We ran r²SCAN on LaLu5IrTe2 (Amm2) and found that its average DOS within approximately ±0.4 eV of the Fermi level is 0.748 states/eV per atom, its Voigt–Reuss–Hill shear modulus is 32.22 GPa, its E_Hill is 82.08 GPa, its highest zone-center phonon frequency of the computed cell is 144.9 cm⁻¹, its Hill-averaged Poisson ratio is 0.274 and its longitudinal wave velocity of the polycrystalline aggregate is 3.169 km s⁻¹.
We ran PBEsol+DMFT on a neutral Si vacancy defect (Va(Si)) (site 1 of 3) in vanadium ruthenium silicide (VRu4Si3) (P4/mmm) (32-atom supercell) and found that its largest screened d-shell local moment in the paramagnetic phase is 0.269 μ_B and its highest instantaneous on-site magnetic moment of the d electrons is 1.739 μ_B.
We ran HSEsol on the (110) surface of VPdAu (I4mm) (3.9 Å film) (remark: doubtful) and found that its maximum atom-resolved spin moment is 2.335 μ_B.
We ran HISS on the (001) surface of ThCrS3 (Pnma) (5.8 Å film) (remark: not the ground state; doubtful: it includes the strain energy of another functional's geometry) and found that its surface energy per unit area is 0.41 J/m^2.
When cesium potassium selenide (CsKSe) (P4/nmm) is calculated with r²SCAN, the average volume per atom is 40.1 Å^3/atom.
We ran r²SCAN on radium calcium antimonide (RaCa2Sb2) (P-3m1) and found that its reciprocal of the direction-averaged inverse hole effective mass is 0.575 m0.
We ran r²SCAN on a neutral N vacancy defect (Vac(N)) (next to 3 Ge and 1 Zn) in ZnGeN2 (R3m) (supercell size: 28 atoms, reference: pure elements) and found that its E_f is 2.91 eV.
When a neutral Pd-on-Ag antisite (Pd(Ag)) (next to 4 Ag and 8 Pd) in Pd6Ag5Sn intermetallic (P2/m) (supercell size: 24 atoms, reference: pure elements) is calculated with r²SCAN, the E_f is 0.23 eV.